First-principles data

* Li13Mn4(PO4)3P4 [I-42m]: HSE06 hybrid DFT calculated least direct gap 2.25 eV, density 2.71 g/cm³, energy above competing phases 32 meV/atom
* CdZn4O5 [P3m1]: r2SCAN meta-GGA volume 12 Å³/atom
* Fe2Ir3 [R-3m, #166]: r2SCAN meta-GGA largest atomic moment 3.08 μB, magnetisation 0.00 T, size of the spin polarisation at Fermi level 0.00 %, lead of parallel spins over the best other order -61 meV per magnetic atom
* Cu2Ga2TaSe5 [P-1, #2]: r2SCAN+rVV10 net magnetic moment 0.0 μB/atom